* carbon diselenide (space group #205), 3 GPa: vdW-DF2 (remark: doubtful) me* 1.58 m_e
* lanthanum tantalate (space group #61), (001) plane strained biaxially by -1.2%: rev-vdW-DF2 me* 0.52 m_e
* indium disilicate (space group #12), -4.5% (010) biaxial strain, out-of-plane dimension fixed: DFT (r2SCAN) me* 0.40 m_e
* ZnBa3As2O (space group #123), 0.5 GPa: DFT-PBEsol (remark: doubtful: the gap is so narrow that the bands may be inverted) me* 0.40 m_e